Simulation summary

According to vdW-DF2, cubic argon (Ar) in Pm3̄n (remark: doubtful: the pseudopotential, basis or grid may have caused an error) has a lowest optical phonon at the zone centre (negative if imaginary) of -56.67 cm⁻¹.

At the DFT (LDA) level, monoclinic GaAlLu₂N₄ in C2/m (remark: doubtful: it includes the strain energy of another functional's geometry) shows an energy of formation of -1.4 eV per atom.

According to hybrid DFT (HSE06), tetragonal magnesium difluoride (Pnnm starting model) has a theoretical band gap of 9.5 eV. As measured, MgF2 (P42/mnm) has an optical gap of 11.8 eV (single crystal).

According to Hartree-Fock, zircon-type calcium chromate(VI) has a theoretical band gap of 12.2 eV.